Relaxed structures from a DFT study of tBuNH2 adsorbed on bare monoclinic ZrO2(-111)

They can include metastable forms and reference structures, such as a clean host or a free molecule. Learned potentials proposed many of the starting structures, and made any amorphous part.

A slab (C4H11NO72Zr36), relaxed in r2SCAN+rVV10 with the first 36 atoms held:
124
Lattice="11.9703 0 0 -4.9808 11.1149 0 0 0 30" pbc="T T F"
O 8.003 3.232 5
O 2.352 6.937 5
O -3.298 10.642 5
O 10.682 0.442 5.446
O 5.032 4.147 5.446
O -0.619 7.852 5.446
O 4.436 0.532 5.537
O -1.214 4.237 5.537
O 5.106 7.942 5.537
O 8.232 0.659 5.926
Zr 9.528 2.347 5.899
O 2.582 4.364 5.926
Zr 3.877 6.052 5.899
O -3.069 8.069 5.926
Zr -1.773 9.757 5.899
O 1.8 2.027 6.142
O 8.12 5.732 6.142
O 2.47 9.437 6.142
Zr 3.832 2.599 6.155
Zr -1.819 6.304 6.155
Zr 4.501 10.009 6.155
Zr 6.307 0.128 6.431
Zr 0.589 0.353 6.428
Zr 0.657 3.833 6.431
Zr 6.909 4.058 6.428
Zr 6.976 7.538 6.431
Zr 1.258 7.763 6.428
O 5.876 2.143 6.948
O 0.226 5.848 6.948
O 6.546 9.553 6.948
O -0.562 2.257 7.149
O 5.758 5.962 7.149
O 0.108 9.667 7.149
O 8.593 3.098 7.498
O 2.943 6.803 7.498
O -2.708 10.508 7.498
O 3.768 2.948 8.132
O -1.878 6.645 8.142
O 4.44 10.368 8.14
O 6.691 0.203 8.511
O 1.037 3.922 8.508
O 7.363 7.617 8.512
O 0.242 0.3 8.736
O 6.562 4.01 8.732
O 0.916 7.713 8.736
Zr 6.207 9.479 9.045
Zr 5.551 2.067 9.056
Zr -0.112 5.766 9.051
O 4.262 0.468 9.246
O -1.4 4.175 9.232
O 4.923 7.883 9.209
Zr -0.274 2.288 9.286
Zr 6.041 5.991 9.288
Zr 0.394 9.692 9.289
Zr 8.608 3.584 9.529
Zr 2.968 7.317 9.515
Zr -2.684 11.012 9.512
O 9.749 1.717 9.603
O 4.083 5.44 9.592
O -1.573 9.123 9.572
Zr 2.799 3.836 9.749
Zr 8.439 0.139 9.772
Zr -2.851 7.531 9.757
O 1.786 1.888 10.067
O 8.1 5.579 10.086
O 2.455 9.308 10.088
O 7.302 1.976 10.284
O 1.647 5.687 10.302
O -4.007 9.382 10.298
O 4.557 2.992 10.63
O -1.068 6.667 10.674
O 5.233 10.355 10.664
O -0.233 2.794 11.308
O 6.061 6.486 11.317
O 0.377 10.07 11.328
O -2.397 11.036 11.649
O 8.889 3.613 11.698
O 3.245 7.355 11.663
O 8.105 0.056 11.884
O 2.472 3.75 11.861
O -3.187 7.445 11.857
Zr 1.436 1.831 12.38
Zr 7.755 5.526 12.368
Zr 2.041 5.773 12.384
Zr 2.107 9.242 12.391
Zr -3.615 9.457 12.377
Zr 7.682 2.056 12.478
O 5.669 1.495 12.616
Zr 4.499 3.27 12.621
Zr 5.2 10.699 12.638
O 0.243 0.148 12.675
O 6.529 3.852 12.666
Zr -1.134 6.996 12.657
O 0.911 7.575 12.766
Zr -1.171 3.538 12.896
O 0.111 5.235 12.863
Zr 5.133 7.239 12.915
O 6.437 8.924 12.89
Zr -0.543 10.951 12.869
O 9.684 1.616 13.223
O 3.898 5.379 13.283
O -1.756 9.056 13.287
O 3.298 1.731 13.382
O -2.337 5.452 13.365
O 3.981 9.16 13.381
O 0.359 2.671 13.812
O 6.656 6.338 13.816
O 1.033 10.172 13.826
H 6.823 0.718 14.738
N 7.415 1.558 14.809
H 5.718 3.822 14.923
H 8.352 1.22 15.023
H 8.084 4.149 15.272
H 4.888 2.278 15.368
C 5.62 3.031 15.675
C 6.983 2.405 15.962
C 8.032 3.496 16.147
H 9.02 3.061 16.325
H 5.234 3.509 16.576
H 7.781 4.125 17.003
H 6.161 0.73 17.072
C 6.899 1.524 17.208
H 7.865 1.057 17.416
H 6.613 2.113 18.081

A slab (C4H11NO72Zr36), relaxed in r2SCAN+rVV10 with the first 36 atoms held:
124
Lattice="11.9703 0 0 -4.9808 11.1149 0 0 0 30" pbc="T T F"
O 8.003 3.232 5
O 2.352 6.937 5
O -3.298 10.642 5
O 10.682 0.442 5.446
O 5.032 4.147 5.446
O -0.619 7.852 5.446
O 4.436 0.532 5.537
O -1.214 4.237 5.537
O 5.106 7.942 5.537
O 8.232 0.659 5.926
Zr 9.528 2.347 5.899
O 2.582 4.364 5.926
Zr 3.877 6.052 5.899
O -3.069 8.069 5.926
Zr -1.773 9.757 5.899
O 1.8 2.027 6.142
O 8.12 5.732 6.142
O 2.47 9.437 6.142
Zr 3.832 2.599 6.155
Zr -1.819 6.304 6.155
Zr 4.501 10.009 6.155
Zr 6.307 0.128 6.431
Zr 0.589 0.353 6.428
Zr 0.657 3.833 6.431
Zr 6.909 4.058 6.428
Zr 6.976 7.538 6.431
Zr 1.258 7.763 6.428
O 5.876 2.143 6.948
O 0.226 5.848 6.948
O 6.546 9.553 6.948
O -0.562 2.257 7.149
O 5.758 5.962 7.149
O 0.108 9.667 7.149
O 8.593 3.098 7.498
O 2.943 6.803 7.498
O -2.708 10.508 7.498
O 3.771 2.964 8.139
O -1.875 6.658 8.14
O 4.45 10.375 8.136
O 6.691 0.215 8.511
O 1.049 3.92 8.513
O 7.365 7.626 8.509
O 0.244 0.305 8.74
O 6.563 4.013 8.735
O 0.909 7.71 8.739
Zr -0.103 5.767 9.049
Zr 6.211 9.478 9.048
Zr 5.528 2.079 9.065
O 4.247 0.467 9.2
O -1.399 4.178 9.197
O 4.915 7.888 9.18
Zr -0.271 2.296 9.288
Zr 6.039 5.997 9.286
Zr 0.392 9.703 9.283
Zr 8.619 3.607 9.512
Zr 2.966 7.319 9.511
Zr -2.683 11.018 9.518
O 9.75 1.722 9.612
O 4.094 5.438 9.62
O -1.565 9.129 9.602
Zr 8.448 0.129 9.749
Zr 2.822 3.821 9.786
Zr -2.85 7.537 9.754
O 1.779 1.893 10.085
O 8.094 5.596 10.075
O 2.446 9.311 10.06
O 7.31 1.98 10.283
O 1.649 5.678 10.303
O -4.008 9.385 10.299
O 4.549 2.928 10.669
O -1.089 6.64 10.675
O 5.229 10.338 10.673
O -0.237 2.829 11.309
O 6.08 6.569 11.299
O 0.407 10.194 11.308
O 3.243 7.379 11.643
O 8.923 3.648 11.657
O -2.401 11.046 11.654
O 8.106 0.059 11.853
O 2.489 3.763 11.909
O -3.19 7.462 11.861
Zr 7.747 5.545 12.346
Zr 1.437 1.843 12.379
Zr 7.682 2.076 12.358
Zr 2.019 5.796 12.374
Zr 2.097 9.264 12.371
Zr -3.624 9.475 12.377
O 6.532 3.878 12.504
O 0.216 0.172 12.64
Zr 5.178 10.721 12.649
Zr 4.507 3.285 12.749
Zr -1.152 7.006 12.655
O 0.879 7.593 12.668
O 5.745 1.529 12.831
Zr -1.183 3.556 12.904
O 0.099 5.254 12.915
Zr 5.109 7.275 12.889
O 6.439 8.949 12.944
Zr -0.53 10.958 12.896
O 9.57 1.656 13.252
O 3.85 5.473 13.301
O -1.757 9.072 13.281
O 3.295 1.709 13.388
O -2.364 5.459 13.371
O 3.974 9.173 13.361
O 0.335 2.66 13.812
O 6.594 6.286 13.814
O 1.007 10.096 13.81
H 7.074 1.789 14.849
H 5.678 4.681 14.766
N 5.155 3.829 15.012
H 7.774 3.447 15.053
H 4.285 4.178 15.412
C 7.235 2.625 15.537
H 4.898 1.225 15.696
C 5.893 3.104 16.085
H 7.868 2.248 16.341
C 5.054 1.913 16.528
H 4.076 2.237 16.893
H 6.723 4.923 16.925
H 5.556 1.37 17.33
C 6.132 4.064 17.252
H 5.182 4.433 17.647
H 6.665 3.566 18.063
